DFT-PBEsol run on NaHF2 (Pnnm), (001) surface, 8.6 Å film finished: ionization potential = 8.0 eV
HSEsol run on SiGe (Fmmm), (100) surface, 13.7 Å film, hydrogen-capped finished: ionization potential = 4.7 eV